DFT results

With HSE, we obtain for Mn5O8 in C2/m (temperature: 780) a four-phonon scattering fraction for heat-carrying phonons at 780 K (BTE, HSE06) of 13.9 % and a Λ at κ_cum/κL = 0.5 (HSE06 phonon BTE, 780 K) of 14.6 nm.